Simulation summary

As measured, GaAs (cubic, F-43m) has a band gap of 1.35 eV. With PBEsol0, we obtain for wurtzite GaAs (space group P63mc) a computed min. direct gap of 1.968 eV.